## Co2PdTa4Se12 (C2/m), r2SCAN structure, axes b < a < c
r2SCAN + spin-orbit coupling + Boltzmann transport with a constant mean free path results
remark: the same calculation in r2SCAN missed its lab check; without dispersion, so weakly bound layers or chains may lie too far apart; its Fermi surface is small, so slight doping could change this greatly; may not be converged; so anisotropic that a polycrystal's value can lie far from the mean; numerically unsure, as it hardly conducts in one direction
orientationally averaged weak-field ordinary Hall coefficient at 295 K: -99.5 ×10⁻¹⁰ m³/C